Computed values

Within r2SCAN+rVV10//rev-vdW-DF2, CHCC* + O* → CCC* + OH* on Mo(111) (remark: not checked against measurements) is found to have a reaction energy at infinite separation of the adsorbed species of 1.19 eV. the attack of OH⁻ on SiF3-OSi(CH3)3 (a cluster representing a silylated oxide or low-κ dielectric film) that breaks the Si–O bond in water (3 further explicit waters, etchant at 1 mol/L, associative path) was studied in r2SCAN-D4/SMD//B3LYP-D4 (remark: this method missed its lab check; no saddle was found, so a constrained structure stands in for it), where its free energy of TS1 (Si–O formation with H transfer) relative to the isolated reactants at 25 °C equals 32.2 kJ/mol. Within HSE06 on r2SCAN geometries, a Zn atom (neighbours O at 1.94, 1.94, 1.99 and 2.05 Å; H at 2.13 Å; nearest metal Zn at 2.81 Å; 2.13 Å from the defect) at interstitial H (charge 0; as H on metal; nearest metals Zn at 1.8 Å, Zn at 2.1 Å, In at 2.6 Å, Zn at 2.8 Å and In at 3.1 Å) in non-crystalline InGaZnO4 formed by cooling at 3 kelvin per picosecond (remark: a learned potential made the glass; the structure isn't a minimum in HSE06; the isotropic part lacks core polarization; this form is never the stable one in HSE06) is found to have an a_iso(⁶⁷Zn) of -26.6 MHz, a ⁶⁷Zn hyperfine coupling Axx (smallest-magnitude principal value) of -23.0 MHz, a ⁶⁷Zn HFC tensor principal value of intermediate magnitude of -27.5 MHz and a ⁶⁷Zn hyperfine principal value (largest in magnitude) of -29.4 MHz. Within r2SCAN+rVV10, the reaction Si-O + H2 → Si-H + H-O of one molecule with one Si-O bond in FSG (SiOF) with 7 at.% F (modeled as Si36F8O68) (at one 1.62 Å bond picked as typical, with the attacked Si bonded to 4 O, and the leaving O to 2 Si at an angle of 142° to the bond) (remark: the glass is a bond-switching model) is found to have a ΔZPE of the pre-reaction complex (vs. free molecule + bare glass) of 0.02 eV, a zero-point energy correction to the transition-state energy relative to the free gas and the empty glass of 0.13 eV and a change in zero-point energy on reaction (from the free molecule and the empty glass) of 0.24 eV. the aqueous ligand exchange [Mg(H2O)6]²⁺ + Cl⁻ → [MgCl(H2O)5]⁺ + H2O was studied in LC-ωPBE-D3(BJ)/SMD//B3LYP-D4 with no outer waters (remark: the same calculation in ωB97M-V/SMD missed its lab check; the method's mean absolute error on like measurements is 8.8 log units), where its log10 of the stability constant at 25 °C equals 5.3. Within ωB97X-D3(BJ), an intermediate of the gas-phase ligand exchange WF6 + Al(N(CH3)2)3 → W(N(CH3)2)F5 + Al(N(CH3)2)2F (singlet, with both the old and the new bonds) is found to have an entropy minus the summed entropies of the isolated reactants, all at 1 bar and 298 K of -188.1 J/(mol K) and a sum of Hirshfeld charges on the atoms of the first reactant of -0.07 e. Within CCSD(T)//ωB97X-D3(BJ), dissociative ionization of gaseous TiS by electron impact to form Ti⁺ + S + 2 e⁻ (remark: not checked against measurements; a large triples correction) is found to have a thermochemical threshold Eth(0 K) of 11.64 eV. Within PBEsol at r2SCAN's lattice, the H interstitial neighboring a Si-site vacancy (H_i–V_Si) in zircon-type HfSiO4 (charge -3, C1 but nearly Cs symmetry, local vibrational mode: the only one, mainly a stretch of O-H) is found to have a harmonic wavenumber ν̃ of 3060 cm⁻¹. one H2S molecule on free-standing monolayer h-BN with a six-atom hole (one ring) whose 6 rim atoms each carry one H was studied in transition-state theory on r2SCAN+rVV10 (remark: not checked against measurements; rough, by a factor of ten or more; no tunnelling), where its log10 of the number of permeation-barrier crossings per pore per second from feed gas at 1 bar and 25 °C equals -32.0, its log10(prefactor/s⁻¹) for single-pore barrier crossing from the gas (p = 1 bar, T = 25 °C) equals 2.9, its log10 of the number of permeation-barrier crossings per pore per second from feed gas at 1 bar and 400 °C equals -11.7 and its log10(prefactor/s⁻¹) for single-pore barrier crossing from the gas (p = 1 bar, T = 400 °C) equals 3.7. Cl loss from adsorbed MoONCl to give MoON* and Cl* on β-Mo2N(001) with Mo/N termination was studied in harmonic transition-state theory on rev-vdW-DF2 (remark: this method missed its lab check on barriers), where its decadic logarithm of the forward rate coefficient in s⁻¹ at 200 °C equals 6.8, its decadic logarithm of the forward rate coefficient in s⁻¹ at 300 °C equals 7.8, its decadic logarithm of the forward rate coefficient in s⁻¹ at 400 °C equals 8.5 and its log₁₀(k_−1/s⁻¹), reverse step, per site with θ = 1 for each reacting adsorbate, T = 300 °C equals 10.7. gaseous Ru(OMe) (name: methoxoruthenium) was studied in ωB97M-V//ωB97X-D3(BJ), where its energy of the optimised cation relative to the vertically ionised molecule equals -0.18 eV. A silicon–oxygen divacancy (V_Si–V_O) in α-quartz SiO2 (charge -1, spin 1/2, about C1 symmetry, nucleus: O with 2 Si at 1.67 Å, part of the defect, 2.77 Å from the atom with the most spin) was studied in r2SCAN on HSE06 geometries, where its ¹⁷O CQ equals -7.94 MHz and its site spin magnetisation (Voronoi-cell integration) equals -0.002 electrons. Sr:HfO2 in the antipolar Pbca phase, 3.12 cation% Sr, with compensating V_O on 1.56% of O sites (clamped to the polar phase's (111) plane at 0% biaxial strain, in its own lowest orientation, one quasi-random Hf31SrO63 cell) was studied in r2SCAN+rVV10 (remark: not checked against measurements), where its pseudocubic short-axis length equals 5.013 Å, its length of the middle pseudocubic axis equals 5.073 Å and its long-axis lattice parameter of the pseudocubic cell equals 5.240 Å. the gas-phase dissociative ionization e⁻ + acac → CH3CCHC(O)CH3⁺ + O + 2 e⁻ (parent molecule: the neutral radical of the acetylacetonato ligand) was studied in PBE0-D3(BJ)//ωB97X-D3(BJ) (remark: not checked against measurements), where its thermochemical threshold Eth(0 K) equals 12.93 eV. Y at the Sn position (Y_Sn) in rutile SnO2 (charge -1, no free-carrier scattering, 1e20 defects/cm³, averaged over directions) was studied in HSE06 (partly with r2SCAN force constants) + T-matrix and Boltzmann transport (remark: the same calculation in r2SCAN missed its lab check on dopants that give free carriers; the defect's scattering is probably a little low), where its drop in κ_lat at T = 300 K equals 14 % and its added lattice thermal resistivity Δ(1/κL) at 300 K equals 3.3 m K/kW. Within r2SCAN+rVV10, the reaction O-[C3H9Si]* + Hf(NMe2)4 → O-Hf(NMe2)3* + [C3H9Si]NMe2 (Hf(NMe2)4 = tetrakis(dimethylamido)hafnium) at a full inhibitor layer of (dimethylamino)trimethylsilane (bound by SiMe3(NMe2) + H* → SiC3H9* + C2H7N; 3.9 per nm²), less one molecule per cell, on OH-terminated amorphous Ta2O5 (4.7 OH nm⁻²) (1.27 nm² cell) (remark: not checked against measurements; one patch of a glass that a learned potential made; the slab has a lower form) is found to have an energy change of reaction from isolated reactants to adsorbed products of -0.07 eV and a reaction energy to the fully separated products, referenced to the separated reactants of -0.46 eV. The reaction Si-N + NH3 → Si-NH2 + H-N of one molecule with one Si-N bond in amorphous Si3N4 (at one 1.84 Å bond picked as typical, with the attacked Si bonded to 4 N, and the leaving N to 3 Si at angles of 102° and 118° to the bond) was studied in r2SCAN+rVV10 (remark: a learned potential made the glass; other bonds change too), where its change in zero-point energy on reaction (from the free molecule and the empty glass) equals 0.23 eV. Within ωB97X-D3(BJ), the saddle point of the gas-phase Si(OCH3)3(CH2CH2CH3) + Si(NH2)4 → Si(NH2)(OCH3)2(CH2CH2CH3) + Si(NH2)3(OCH3) reaction (singlet path, step 1 of 2; second reactant: a molecular model of an amino group; surface modeled: silicon nitride) is found to have an absolute frequency of the imaginary mode of 128 cm⁻¹ and a sum of Hirshfeld charges on the atoms of the first reactant of -0.11 e. Within DLPNO-CCSD(T)/CBS//B3LYP-D4 plus ωB97M-V/SMD solvation, Si–N bond cleavage in SiH3-NHSiH3 (a cluster model of H-rich nitride or polysilazane) by HF2⁻ in aqueous solution (3 further explicit waters, etchant at 1 mol/L, associative path) (remark: this method missed its lab check; no saddle was found, so a constrained structure stands in for it) is found to have a ΔG(isolated reactants → transition state 2) for cleavage of the Si–N bond at 25 °C of 2.4 kJ/mol. Within rev-vdW-DF2, the reaction TiCpCl3* + Si* → TiCpCl2* + SiCl* on Si-terminated C49-TiSi2(021) (axes a < c < b) (remark: this method missed its lab check; a lower path, on which other bonds change too, may exist; the barrier may be too low, as DFT didn't follow the whole path) is found to have a barrier height from the separately adsorbed reactants of 0.32 eV. the gas-phase dissociative ionization e⁻ + SnH3(CF3) → SnH2(CF3) + H⁺ + 2 e⁻ was studied in PBE0-D3(BJ)//ωB97X-D3(BJ) (remark: not checked against measurements), where its thermochemical threshold Eth(0 K) equals 16.74 eV. Within HSE06, interstitial H near the interface of amorphous HfO2 on amorphous In3GaZn2O8 (0.2 Å into the amorphous HfO2 from interface 1, bonded to 1 O at charge +1, bonded to 1 In + 1 Zn at charge -1, Fermi level at the VBM of amorphous In3GaZn2O8, against H2 molecules) (remark: one site in one model; not checked against measurements) is found to have a defect formation energy E_f for q = +1 of -2.82 eV and a defect formation energy E_f for q = -1 of 2.99 eV. Within rev-vdW-DF2, the reaction Ru(acac)2(CO)2(g) + 2 BH3(g) → Ru(s) + 2 BH2OC(CH3)(CHC(CH3)(O))(g) + 1/2 C2H4(g) + CO2(g) (acac: acetylacetonate) (remark: this method missed its lab check, putting depositions too far uphill) is found to have a ΔE_rxn (electronic) of -4.14 eV, a Gibbs reaction energy at 200 °C, all gases at 1 bar each of -4.19 eV, a Gibbs reaction energy at 300 °C, all gases at 1 bar each of -4.24 eV and a Gibbs reaction energy at 400 °C, all gases at 1 bar each of -4.29 eV. Within HSE06, an O vacancy holding one H in amorphous In-Ga oxide (In:Ga = 3:1) (mean over sites) (remark: a learned potential made the glass; not checked against measurements; leaves out levels buried in the valence band, so may be too shallow; some of its traps are shallow in r2SCAN, and may ionise in a larger cell) is found to have an occupied Kohn–Sham defect level relative to the CBM, q = -1 of -0.53 eV. layered hexagonal (held flat) GaN with Sc on 16.7% of the cation sites (clamped to the wurtzite phase's (0001) plane at +2% biaxial strain, one quasi-random Ga40Sc8N48 cell) was studied in r2SCAN (remark: not checked against measurements), where its a lattice parameter equals 3.307 Å and its c-axis lattice constant equals 4.807 Å. gaseous GeMe(NH2)⁺ (doublet, cation of: amido(methyl)germanium) was studied in ωB97X-D3(BJ), where its distance between Ge and C equals 1.959 Å, its distance between Ge and N equals 1.751 Å and its θ_C-Ge-N equals 117 °. Within r2SCAN+rVV10, an IrAl(001)/KNbO3(001)/IrAl(001) capacitor (P4mm film, Ir-terminated electrodes) under short-circuit boundary conditions (17 cation planes thick, ending in NbO2, CsCl-type IrAl strained to fit the film, abrupt single-domain model) (remark: not checked against measurements; the electrode is strained by up to 6.1%; sensitive to the k-mesh; carriers spilled into the film in r2SCAN+rVV10, so barriers and fields reflect a pinned band edge, not the interface) is found to have a D-field in the middle of the film of 27.9 μC cm⁻². the polar Pca2₁ phase of ZrO2 with 6.25 cat.% Y and compensating vacancies on 1.56% of O sites ((001) film at -1% biaxial strain, one quasi-random Zr30Y2O63 cell, uniform polarization reversal with the polar and spacer layers swapping roles) was studied in HSE06 on r2SCAN+rVV10 geometries (remark: not checked against measurements), where its energy barrier for polarization reversal equals 33.7 meV per formula unit. the gas-phase dissociation ZrF2(NMe2)2⁺ → ZrF2(NMe2)⁺ + NMe2 was studied in ωB97M-V//ωB97X-D3(BJ) (remark: not checked against measurements), where its ΔE of dissociation at 0 K equals 2.75 eV. a rutile (001) TiO2/SnO2 SL (3 and 1 cation planes in turn, stress-free, space group Imma, the ideal rutile cell's axes a ≤ b) was studied in r2SCAN+rVV10 (remark: not checked against measurements), where its unit cell parameter a equals 4.635 Å, its unit-cell edge length b equals 4.635 Å, its c lattice parameter equals 3.018 Å, its unit-cell volume per formula unit (V/Z) equals 32.42 Å³ and its largest departure of a unit-cell angle from 90° equals 0.5 °. Within RPBE on r2SCAN geometries, Ge migration by the vacancy mechanism in RuAl (Pm-3m) (on Al's site, paired with a vacancy of Al) (remark: not checked against measurements; a structure wasn't relaxed in its final electronic state; an upper bound; activation energies built on it missed their lab check) is found to have an Em (3D) of 2.90 eV and an E_saddle,max (solute hops) − E_min (solute–vacancy pair) of 2.41 eV. Within LAK on r2SCAN geometries, a Zn atom (neighbours O at 1.89, 1.93 and 1.94 Å; nearest metal Zn at 2.92 Å; 1.82 Å from the defect) at an O vacancy (charge +1; the missing O was bonded to 1 In, 1 Ga and 2 Zn; nearest metals Zn at 1.8 Å, In at 2.0 Å, Zn at 2.3 Å, Ga at 2.5 Å and Zn at 3.2 Å) in amorphous oxide with a metal composition of In:Ga:Zn = 1:1:2 (remark: not checked against measurements; a learned potential made the glass; it may ionize in a larger cell; the isotropic part lacks core polarization; this form is never the stable one in HSE06) is found to have an a_iso(⁶⁷Zn) of 144 MHz, a ⁶⁷Zn hyperfine coupling Axx (smallest-magnitude principal value) of 136 MHz, a ⁶⁷Zn HFC tensor principal value of intermediate magnitude of 137 MHz and a ⁶⁷Zn hyperfine principal value (largest in magnitude) of 160 MHz.